vanadium tin oxide VSn2O6 [C2/m] / r2SCAN (remark: doubtful) / CBM effective mass 4.18 m_0
WMoS4 [Pc] / rev-vdW-DF2 (remark: doubtful) / CBM effective mass 0.64 m_0
lanthanum yttrium lutetium nitride LaYLu4N6 [C2] / r2SCAN (remark: doubtful) / CBM effective mass 0.19 m_0
In2Al2BAs5 [R3m] / HISS (remark: doubtful: the gap is so narrow that the bands may be inverted) / CBM effective mass 0.08 m_0
hafnium titanium tin sulfide Hf2Ti2SnS10 [C2/m] / HSE06+D3(BJ) (remark: doubtful) / CBM effective mass 0.66 m_0
BaTiP2O8 [P-3] / PBEsol (remark: doubtful) / CBM effective mass 3.11 m_0
BeHgZnTe3 [Imm2] / r2SCAN / CBM effective mass 0.11 m_0
RbNa2SbO4 [I-42m] / MS-PBEl / CBM effective mass 0.48 m_0
AuI [C2/m], sheet, 4 layers / rVV10 (remark: doubtful) / CBM effective mass 1.03 m_0
indium gallium selenide InGaSe3 [Cc] / PBEsol / CBM effective mass 0.11 m_0
CdI2-type CaI2 [P-3m1], sheet, 4 layers / MGGAC / CBM effective mass 0.65 m_0
YTaN2O [Pmc2_1] / HSEsol (remark: doubtful) / CBM effective mass 1.00 m_0